HSE06 predicts that Al on N's site in ScAl7N8 in Cm (site 4b at 0.03 0.26 0.18) (remark: further charges may be stable) has a ZPL position for electron capture by a center of charge +3 of 2.75 eV, a Franck–Condon relaxation energy on electron trapping by the +3 charge state of 0.61 eV, a mean phonon energy ħω for electron capture at q = +3 of 65 meV, a lower limit on the Huang–Rhys factor for electron capture by a center of charge +3 of 9.4, a configuration-coordinate crossing-point barrier for electron capture by the +3 charge state of 1.86 eV and a peak emission energy Eem for electron capture at charge +3 (if radiative) of 2.14 eV.
HSE06 gives SiS2 in P21/c a calculated electronic band gap of a single layer of 4.55 eV.